First-principles data

[r²SCAN+rVV10] isolated slab with 8 metal-atom layers built from bulk P42/nmc ZrO2 in the (112) orientation, Miller indices referred to a 3.6 × 3.6 × 5.2 Å cell, 1 HF adsorbed per 37 Å² surface cell on each side (remark: not checked against measurements; it may have no barrier to the lower form; only metastable): separation of cation layers 1 and 2 (layer 1 outermost, mean of the two faces) = 1.677 Å, separation of cation layers 2 and 3 (layer 1 outermost, mean of the two faces) = 1.880 Å, separation of cation layers 3 and 4 (layer 1 outermost, mean of the two faces) = 1.828 Å, separation of cation layers 4 and 5 (layer 1 outermost, mean of the two faces) = 1.795 Å